Na2LiNb3Rh3In3 in Imm2 / PBEsol / shear modulus (Hill average) 61.00 GPa / Young's modulus (Hill average) 159.5 GPa / highest zone-centre vibration of the computed cell 410.6 cm⁻¹ / energy of mixing from LiNbRhIn and NaNbRhIn in the F-43m structure 4.642 meV/atom / Poisson's ratio (Hill average) 0.308 / longitudinal speed of sound in a polycrystal 5.125 km/s
Rb3K2LiBi2 in R-3m / r2SCAN / shear modulus (Hill average) 5.46 GPa / Young's modulus (Hill average) 14.20 GPa / elastic constant C11 25.78 GPa / elastic constant C12 8.67 GPa / elastic constant C13 2.07 GPa / elastic constant C33 29.15 GPa
tetragonal Sn4S5 in I4/m / MACE-MPA-0 (machine-learned potential) / shear modulus (Hill average) 18.58 GPa / Young's modulus (Hill average) 49.66 GPa / elastic constant C11 80.52 GPa / elastic constant C12 31.71 GPa / elastic constant C13 32.53 GPa / elastic constant C33 104.2 GPa
trigonal Mo4W2Nb3 in P-3m1 / PET-MAD-S 1.6 (machine-learned potential) / shear modulus (Hill average) 79.45 GPa / Young's modulus (Hill average) 206.5 GPa / elastic constant C11 278.1 GPa / elastic constant C12 119.6 GPa / elastic constant C13 119.1 GPa / elastic constant C33 275.0 GPa